First-principles data

AM05 gives BeMg3N2O (space group P4/mmm) (remark: doubtful: it includes the strain energy of another functional's geometry) a formation energy of -1.3 eV per atom.
optB86b-vdW predicts that As2Ga6InP5 (space group R3m) (remark: doubtful: it includes the strain energy of another functional's geometry) has a formation energy of -0.3 eV per atom.